{"formula": "Y3Rh2In", "sg": "P4/mmm, tetragonal", "xc": "r2SCAN", "shortest Y–Rh bond length [angstrom]": 2.94, "shortest Y–In bond length [angstrom]": 3.31}
{"formula": "C4H10ClN", "sg": "Pnma, orthorhombic", "xc": "r²SCAN+rVV10", "shortest H–N bond length [angstrom]": 1.05, "shortest C–H bond length [angstrom]": 1.09, "shortest H–Cl bond length [angstrom]": 2.03}